First-principles data

According to r²SCAN, Al<sub>3</sub>FeYZr [No. 160] has an atomic volume of 18.2 Å³ per atom.
At the BLYP level, ordered Ga<sub>0.8</sub>In<sub>0.2</sub> [No. 12] (remark: doubtful: it relaxed to a cell whose proportions differ from the given one's by over 8%) shows an atomic volume of 25.7 Å³ per atom.
According to HSE, AlAs<sub>2</sub>Ga<sub>3</sub>N<sub>2</sub> [No. 35] has an atomic volume of 16.3 Å³ per atom.
According to GGA-PBEsol, Br<sub>5</sub>ClK<sub>2</sub>Ru [No. 107] has an atomic volume of 28.5 Å³ per atom.